Computed values

AuNb₂TaC₂S in R3m, #160 was studied in r2SCAN, at 300 K with vibrations, where its vibrationally corrected r²SCAN volume at 300 K equals 14.27 Å³ per atom.

Within r2SCAN, at 300 K with vibrations, AgTa4S8 in P63/mmc is found to have a vibrationally corrected r²SCAN volume at 300 K of 20.29 Å³ per atom.

ScZn₂CuO₄ in P3̄m1, #164 was studied in r2SCAN, at 300 K with vibrations, where its vibrationally corrected r²SCAN volume at 300 K equals 12.35 Å³ per atom.

Within r2SCAN+rVV10, at 300 K with vibrations, Sn₂Ru₈Fe₂Ti₅Si₃ in C2/m, #12 is found to have a vibrationally corrected r²SCAN volume at 300 K of 13.71 Å³ per atom.